Computed values

With one-shot HSE06 on r²SCAN+rVV10 orbitals and geometries, we obtain for a t-HfO2 (110) slab in vacuum (P42/nmc, 5 cation layers) (indexed with a = 3.6 Å, b = 3.6 Å, c = 5.2 Å, no adsorbates, symmetry imposed) (remark: not checked against measurements; keeps its phase only while its symmetry is held) a surface energy per unit area (mean of both faces) of 2.0 J m⁻² and an E_rel (reference: bulk monoclinic P21/c) of 789.6 meV per cation.
Calculations on an unsupported 6-cation-layer Hf0.5Zr0.5O2 (110) slab cleaved from the monoclinic P21/c phase (Hf and Zr ordered on alternating planes, unpassivated) with HSE06 on r²SCAN+rVV10 geometries (remark: not checked against measurements) yield a surface energy per unit area (mean of both faces) of 1.4 J m⁻², an E_rel (reference: bulk monoclinic P21/c) of 567.8 meV per cation, a bulk energy of the parent phase with respect to monoclinic P21/c bulk of 0.1 meV per cation and a magnitude of the vacuum-level offset between the two faces of 0.00 eV.